DFT results

Q: What does r2SCAN on r2SCAN+rVV10 geometries give for a surface Pt atom (bonded to 9 Pt, and to C of the adsorbate; 0.1 Å above the adsorbate-free surface's top heavy atom; one of 5 alike) beside the adsorbed product of the step W(CO)6 → W(CO)5* + CO* on bare (111)-oriented platinum surface (surface concentration Γ = 0.94 nm⁻²) (remark: the program warned about the relaxation's electronic state; the product may have lower forms)?
A: The Bader charge of Pt (ground state) is 0.03 e, the Bader charge of Pt (with the core hole, counting its charge) is 0.10 e and the range of the initial-state Pt 4f7/2 shifts over the like atoms (highest less lowest) is 0.09 eV.

Task: estimate the LAK on r2SCAN geometries result for a Zn atom (bonded to 4 O; 3.30 Å from the defect) at an O vacancy holding two H (charge 0; as two H on metals; the missing O was bonded to 1 Ga and 3 Zn; nearest metals Ga at 1.6 Å, Zn at 2.1 Å, Zn at 2.2 Å, Zn at 3.0 Å and Zn at 3.5 Å) in amorphous oxide of Ga and Zn in the atomic ratio 1:5 (remark: such values missed their lab check; a learned potential made the glass; includes a lasting rearrangement of the glass).
Answer: quadrupole coupling C_Q of ⁶⁷Zn 28.6 MHz